DFT results

At the LAK on r2SCAN geometries level, an O atom (bonded to 1 In, 1 Ga and 2 Zn; 2.79 Å from the defect) at an O vacancy with one H 2.1 Å away (charge -1; as H on metal; the missing O was bonded to 1 In, 1 Ga and 1 Zn; the metals nearest to the vacant site are Zn at 1.5 Å, Ga at 1.6 Å, In at 2.4 Å, Ga at 3.1 Å and Zn at 3.3 Å) in amorphous In-Ga-Zn oxide (In:Ga:Zn = 1:3:2) (remark: such values missed their lab check; a learned potential made the glass; the structure isn't a minimum in HSE06; metals trap two of the electrons, and in HSE06 such forms are almost never as stable as charge +1) shows a ¹⁷O quadrupolar coupling constant C_Q of 1.51 MHz.
At the LAK on r2SCAN geometries level, an O atom (bonded to 4 In; 3.40 Å from the defect) at an O vacancy (charge +2; the missing O was bonded to 4 In; nearest metals In at 2.4 Å, In at 2.4 Å, In at 2.4 Å, In at 2.5 Å and In at 3.1 Å) in a-In2O3 (remark: such values missed their lab check; a learned potential made the glass) shows a ¹⁷O quadrupolar coupling constant C_Q of -1.32 MHz.
According to HSE06 on r2SCAN geometries, an O atom (bonded to 4 Zn; 3.12 Å from the defect) at interstitial H (charge +1; as a hydroxyl; nearest metals Zn at 2.3 Å, Zn at 2.3 Å, Ga at 2.4 Å, Zn at 2.5 Å and Ga at 3.0 Å) in amorphous Ga-Zn-O with Ga:Zn = 1:1 (remark: such values missed their lab check; a learned potential made the glass) has a ¹⁷O quadrupolar coupling constant C_Q of -1.21 MHz.
According to r2SCAN meta-GGA, an O atom (bonded to 2 In and 2 Zn at 1.97 to 2.24 Å) in amorphous In-Zn-O with In:Zn = 2:1 (defect-free, melt-quenched sample 3) (remark: such values missed their lab check; a learned potential made the glass; the sign means little, as η is near 1) has a ¹⁷O quadrupolar coupling constant C_Q of 1.78 MHz and an asymmetry η_Q of the quadrupole coupling tensor of 0.97.
According to r2SCAN meta-GGA, an O atom (bonded to 2 Ga and 1 Zn; 2.55 Å from the defect) at an O vacancy with one H 2.3 Å away (charge -1; as H on metal; the missing O was bonded to 2 Ga and 1 Zn; the metals nearest to the vacant site are Zn at 1.2 Å, Ga at 1.7 Å, Ga at 2.5 Å, Ga at 3.0 Å and Ga at 3.1 Å) in amorphous Ga-Zn oxide (Ga:Zn = 2:1) (remark: such values missed their lab check; a learned potential made the glass; metals trap two of the electrons) has a ¹⁷O quadrupolar coupling constant C_Q of 5.28 MHz and an asymmetry η_Q of the quadrupole coupling tensor of 0.23.
At the r2SCAN meta-GGA level, an O atom (bonded to 3 In; 3.62 Å from the defect) at interstitial H (charge -1; as a hydroxyl; nearest metals In at 2.6 Å, Ga at 2.8 Å, In at 2.9 Å, Ga at 3.0 Å and In at 3.1 Å) in amorphous multicomponent oxide with In, Ga and Zn cations in a mole ratio of 2:3:1 (remark: such values missed their lab check; a learned potential made the glass; metals trap two of the electrons, and in HSE06 such forms are almost never as stable as charge +1; includes a lasting rearrangement of the glass) shows a ¹⁷O quadrupolar coupling constant C_Q of 5.30 MHz and an asymmetry η_Q of the quadrupole coupling tensor of 0.26.
According to r2SCAN meta-GGA, an O atom (bonded to 1 In and 3 Ga; to 3 Ga without the defect; 2.55 Å from the defect) at an O vacancy holding two H (charge +2; as one H on metal and a hydroxyl; the missing O was bonded to 1 In and 2 Ga; nearest metals Ga at 1.8 Å, Ga at 1.9 Å, In at 2.3 Å, Ga at 3.1 Å and Ga at 3.3 Å) in amorphous In-Ga-O with In:Ga = 1:5 (remark: such values missed their lab check; a learned potential made the glass) has a ¹⁷O quadrupolar coupling constant C_Q of 3.51 MHz and an asymmetry η_Q of the quadrupole coupling tensor of 0.83.
According to HSE06 on r2SCAN geometries, an O atom (bonded to 3 Ga; 3.66 Å from the defect) at an O vacancy (charge +2; the missing O was bonded to 3 Ga; nearest metals Ga at 2.2 Å, Ga at 2.3 Å, Ga at 2.4 Å, Ga at 2.9 Å and Ga at 3.3 Å) in amorphous Ga-Zn-O with Ga:Zn = 5:1 (remark: such values missed their lab check; a learned potential made the glass) has a ¹⁷O quadrupolar coupling constant C_Q of 6.18 MHz.
According to HSE06 on r2SCAN geometries, an O atom (bonded to 2 In and 2 Ga; 2.78 Å from the defect) at an O vacancy with one H 4.0 Å away (charge -1; as H on metal; the missing O was bonded to 4 In; the metals nearest to the vacant site are In at 1.7 Å, In at 1.9 Å, In at 2.0 Å, Zn at 3.7 Å and Ga at 3.8 Å) in amorphous multicomponent oxide with In, Ga and Zn cations in a mole ratio of 4:1:1 (remark: such values missed their lab check; a learned potential made the glass; metals trap two of the electrons, and in HSE06 such forms are almost never as stable as charge +1) has a ¹⁷O quadrupolar coupling constant C_Q of 4.41 MHz.
At the r2SCAN meta-GGA level, an O atom (bonded to 1 In and 2 Ga at 1.82 to 2.11 Å) in amorphous multicomponent oxide with In, Ga and Zn cations in a mole ratio of 3:2:1 (defect-free, melt-quenched sample 4) (remark: such values missed their lab check; a learned potential made the glass) shows a ¹⁷O quadrupolar coupling constant C_Q of 3.63 MHz and an asymmetry η_Q of the quadrupole coupling tensor of 0.85.
At the LAK on r2SCAN geometries level, an O atom (bonded to 3 In; 2.91 Å from the defect) at an O vacancy (charge +2; the missing O was bonded to 2 In and 2 Zn; nearest metals Zn at 2.1 Å, In at 2.2 Å, In at 2.6 Å, Zn at 2.8 Å and Zn at 3.1 Å) in amorphous multicomponent oxide with In, Ga and Zn cations in a mole ratio of 5:1:6 (remark: such values missed their lab check; a learned potential made the glass) shows a ¹⁷O quadrupolar coupling constant C_Q of 5.12 MHz.
According to r2SCAN meta-GGA, an O atom (bonded to 2 In and 1 Ga; to 3 In and 1 Ga without the defect; 3.07 Å from the defect) at interstitial H (charge -1; as a hydroxyl; nearest metals Ga at 2.4 Å, In at 2.5 Å, In at 2.7 Å, In at 2.9 Å and In at 3.0 Å) in amorphous In-Ga-O with In:Ga = 2:1 (remark: such values missed their lab check; a learned potential made the glass; the structure isn't a minimum in HSE06; it may ionize in a larger cell; metals trap two of the electrons, and in HSE06 such forms are almost never as stable as charge +1) has a ¹⁷O quadrupolar coupling constant C_Q of 3.94 MHz and an asymmetry η_Q of the quadrupole coupling tensor of 0.28.
At the r2SCAN meta-GGA level, an O atom (bonded to 1 Ga and 2 Zn; 3.24 Å from the defect) at an O vacancy (charge 0; the missing O was bonded to 1 In and 2 Ga; nearest metals Ga at 1.6 Å, Ga at 1.6 Å, In at 2.9 Å, Ga at 3.1 Å and Zn at 3.1 Å) in amorphous multicomponent oxide with In, Ga and Zn cations in a mole ratio of 1:2:1 (remark: such values missed their lab check; a learned potential made the glass) shows a ¹⁷O quadrupolar coupling constant C_Q of 4.37 MHz and an asymmetry η_Q of the quadrupole coupling tensor of 0.66.
At the HSE06 on r2SCAN geometries level, an O atom (bonded to 1 In, 2 Ga and 1 Zn; 3.36 Å from the defect) at an O vacancy (charge +2; the missing O was bonded to 4 Zn; nearest metals Zn at 2.2 Å, Zn at 2.5 Å, Zn at 2.6 Å, Ga at 3.3 Å and Ga at 3.6 Å) in amorphous multicomponent oxide with In, Ga and Zn cations in a mole ratio of 1:1:2 (remark: such values missed their lab check; a learned potential made the glass) shows a ¹⁷O quadrupolar coupling constant C_Q of 2.18 MHz.
According to r2SCAN meta-GGA, an O atom (bonded to 5 Zn at 1.95 to 2.27 Å) in amorphous Ga-Zn-O with Ga:Zn = 1:5 (defect-free, melt-quenched sample 7) (remark: such values missed their lab check; a learned potential made the glass; the sign means little, as η is near 1) has a ¹⁷O quadrupolar coupling constant C_Q of -3.21 MHz and an asymmetry η_Q of the quadrupole coupling tensor of 0.94.
At the HSE06 on r2SCAN geometries level, an O atom (bonded to 3 In and 1 Zn; 3.71 Å from the defect) at an O vacancy (charge 0; the missing O was bonded to 3 In; nearest metals In at 1.8 Å, In at 1.9 Å, In at 2.2 Å, Zn at 3.4 Å and Zn at 3.5 Å) in amorphous In-Zn oxide (In:Zn = 5:1) (remark: such values missed their lab check; a learned potential made the glass; it may ionize in a larger cell; includes a lasting rearrangement of the glass) shows a ¹⁷O quadrupolar coupling constant C_Q of 2.02 MHz.
According to HSE06 on r2SCAN geometries, an O atom (bonded to 2 In and 1 Ga at 1.82 to 2.10 Å) in amorphous In-Ga-O with In:Ga = 1:2 (defect-free, melt-quenched sample 8) (remark: such values missed their lab check; a learned potential made the glass) has a ¹⁷O quadrupolar coupling constant C_Q of 5.86 MHz.
According to HSE06 on r2SCAN geometries, an O atom (bonded to 2 In, 1 Ga and 1 Zn; 3.47 Å from the defect) at an O vacancy holding one H (charge -1; as H on metal; the missing O was bonded to 2 Ga; nearest metals Ga at 1.9 Å, Ga at 2.3 Å, Zn at 2.6 Å, Ga at 2.9 Å and Zn at 3.0 Å) in amorphous In-Ga-Zn oxide (In:Ga:Zn = 1:4:1) (remark: such values missed their lab check; a learned potential made the glass; metals trap two of the electrons, and in HSE06 such forms are almost never as stable as charge +1) has a ¹⁷O quadrupolar coupling constant C_Q of -3.52 MHz.
According to HSE06 on r2SCAN geometries, an O atom (bonded to 2 In and 2 Zn; 2.67 Å from the defect) at an O vacancy holding one H (charge -1; as H on metal; the missing O was bonded to 1 In and 3 Zn; nearest metals Zn at 1.7 Å, Zn at 1.9 Å, In at 2.1 Å, Zn at 2.6 Å and Zn at 2.9 Å) in amorphous In-Zn-O with In:Zn = 1:5 (remark: such values missed their lab check; a learned potential made the glass; it may ionize in a larger cell; metals trap two of the electrons, and in HSE06 such forms are almost never as stable as charge +1) has a ¹⁷O quadrupolar coupling constant C_Q of 3.49 MHz.
According to HSE06 on r2SCAN geometries, an O atom (bonded to 3 In and 1 Ga at 1.94 to 2.38 Å) in amorphous In-Ga-O with In:Ga = 1:1 (defect-free, melt-quenched sample 6) (remark: such values missed their lab check; a learned potential made the glass) has a ¹⁷O quadrupolar coupling constant C_Q of -2.14 MHz.
According to LAK on r2SCAN geometries, an O atom (bonded to 2 In and 1 Ga; 2.71 Å from the defect) at an O vacancy holding one H (charge -1; as H on metal; the missing O was bonded to 3 In and 1 Zn; nearest metals In at 2.0 Å, Zn at 2.2 Å, In at 2.3 Å, In at 2.3 Å and Ga at 3.0 Å) in amorphous multicomponent oxide with In, Ga and Zn cations in a mole ratio of 3:1:1 (remark: such values missed their lab check; a learned potential made the glass; it may ionize in a larger cell; metals trap two of the electrons, and in HSE06 such forms are almost never as stable as charge +1; includes a lasting rearrangement of the glass) has a ¹⁷O quadrupolar coupling constant C_Q of 4.25 MHz.
At the HSE06 on r2SCAN geometries level, an O atom (bonded to 5 In at 2.17 to 2.56 Å) in amorphous multicomponent oxide with In, Ga and Zn cations in a mole ratio of 10:1:1 (defect-free, melt-quenched sample 5) (remark: such values missed their lab check; a learned potential made the glass) shows a ¹⁷O quadrupolar coupling constant C_Q of 2.92 MHz.
At the r2SCAN meta-GGA level, an O atom (bonded to 1 Ga and 3 Zn at 1.88 to 2.10 Å) (the lower in coupling of 2 such) in amorphous multicomponent oxide with In, Ga and Zn cations in a mole ratio of 1:3:6 (defect-free, melt-quenched sample 8) (remark: such values missed their lab check; a learned potential made the glass) shows a ¹⁷O quadrupolar coupling constant C_Q of -1.86 MHz and an asymmetry η_Q of the quadrupole coupling tensor of 0.54.
At the LAK on r2SCAN geometries level, an O atom (bonded to 2 In and 2 Zn; 3.45 Å from the defect) at an O vacancy (charge 0; the missing O was bonded to 1 In and 3 Zn; nearest metals Zn at 1.6 Å, In at 1.6 Å, Zn at 2.2 Å, Zn at 2.8 Å and In at 3.3 Å) in amorphous In-Zn-O with In:Zn = 1:2 (remark: such values missed their lab check; a learned potential made the glass; it may ionize in a larger cell) shows a ¹⁷O quadrupolar coupling constant C_Q of 1.54 MHz.